When lead impurity on a germanium site at a pure-edge Lomer dislocation in germanium (Ge) (space group Fd-3m, cubic) (Burgers vector 1/2⟨110⟩, line along ⟨110⟩, glide plane (001), core structure: 5/7 ring, one defect per 16.1 Å of line) is calculated with r²SCAN (remark: the crystal between the cell's cores is strongly sheared), the distance from Pb to its nearest atom (in the bulk, charge 0) is 2.64 Å, the Löwdin charge of Pb (in the bulk, charge 0) is 0.17 e and the relaxation volume (in the bulk, charge 0) is 15.2 Å³.